| Compound | Space group | Case | Theory | Ionisation energy [eV] |
|---|---|---|---|---|
| Sr$_2$CaWO$_6$ | Pmmn | (001) slab | r2SCAN meta-GGA | 5.56 |
| SrZrSi$_2$O$_7$ | P2$_1$/c | (100) slab | r2SCAN meta-GGA | 6.77 |
| AgCuVO$_4$ | Pnma | (010) slab | r2SCAN meta-GGA | 6.25 |
| BaAl$_2$Si$_2$O$_8$ (barium aluminosilicate) | P$\bar{3}$ | (0001) slab | r2SCAN meta-GGA | 5.00 |
| δ-Lu$_6$UO$_{12}$ | - | (0001) slab | r2SCAN meta-GGA | 6.08 |
| SnAs4O12 | Pbcn | (110) surface | r2SCAN meta-GGA | 7.93 |
| Sr2La2Cr3SbO12 | C2/m | (001) surface | r2SCAN meta-GGA | 3.52 |
| Cd$_2$ZnSe$_3$ | Cc | (010) slab | r2SCAN+rVV10 | 5.99 |
| CaAl$_2$As$_2$O$_7$ | R32 | (0001) slab | r2SCAN meta-GGA | 5.31 |
| NbSbO$_5$ | C2/c | (010) slab | r2SCAN+rVV10 | 7.29 |
| Na$_4$CdP$_2$ | R$\bar{3}$m | (0001) slab | r2SCAN meta-GGA | 3.39 |
| Mg$_3$CdSe$_4$ | Pmn2$_1$ | (010) slab | r2SCAN meta-GGA | 6.43 |